- MgNi4O8 (space group R-3m), neutral Ni vacancy: r2SCAN+U ΔM$_{tot}$ per vacancy 0.00 μB
- TlAs$_{3}$O$_{8}$ (space group P$\bar{3}$): DD-r2SCANH with spin-orbit coupling theoretical band gap 4.88 eV
- Pd$_{8}$SiSe$_{15}$O$_{40}$ (space group P1): HSE06+D3 crystal density 4.91 g/cm³
- (110)-oriented Ta$_{12}$YGd$_{3}$O$_{36}$ surface (space group Cm): DFT-r2SCAN (remark: may be polar) specific surface energy 1.64 J/m^2
- (100)-oriented Co$_{13}$Fe$_{2}$ surface (space group C2/m): DFT-r2SCAN specific surface energy 2.79 J/m^2
- kalicinite (potassium bicarbonate): DFT-HSE06 theoretical band gap 7.20 eV
- Hg$_{6}$Si$_{2}$O$_{7}$ (space group C2/m): DFT-r2SCAN theoretical band gap 1.83 eV
- CeCrB$_{2}$O$_{6}$ (space group R$\bar{3}$): r2SCAN+U atomic volume 10.9 Å³/atom